Simulation summary

- Rb2PtBr5 (I4/mmm): HSEsol calculated least direct gap 1.04 eV, calculated band gap with spin-orbit coupling 0.98 eV, density 4.56 g/cm³, energy above competing phases 23 meV/atom
- U$_{11}$C$_{4}$S$_{4}$ (#12), species: H2O, start: crystal: r²SCAN (remark: the crystal is unstable) energy given off on taking up H2O 4.84 eV per molecule